According to r2SCAN+rVV10, the reaction [C2H3O2]* + MoO2Cl2 → Cl* + [C2H3O2]MoO2Cl at a full inhibitor layer of acetic acid (bound by AcOH + OH* → C2H3O2* + H2O; 3.4 per nm²), less one molecule per cell, on OH-terminated amorphous SiO2 (4.1 OH nm⁻²) (A = 1.45 nm² per cell) (remark: one patch of a glass that a learned potential made; the slab has a lower form) has a Bader charge of the reacting Si atom at the transition state of 3.28 e, a Bader charge of the reacting O atom at the transition state of -1.31 e, a Bader charge of the reacting Mo atom at the transition state of 2.56 e and a Bader charge of the reacting Cl atom at the transition state of -0.72 e.
At the r2SCAN+rVV10 level, the reaction [CHO2]* + HfCl4 → Cl* + [CHO2]HfCl3 at a full inhibitor layer of HCOOH (bound by HCOOH + NH2* → CHO2* + NH3; 4.3 per nm²) on a-Si3N4 surface bearing 4.3 NH2 groups and 4.3 NH groups per nm² (A = 1.16 nm² per cell) (remark: one patch of a glass that a learned potential made; the slab has a lower form) shows a Bader charge of the reacting Si atom at the transition state of 3.13 e, a Bader charge of the reacting O atom at the transition state of -1.37 e, a Bader charge of the reacting Hf atom at the transition state of 2.49 e and a Bader charge of the reacting Cl atom at the transition state of -0.74 e.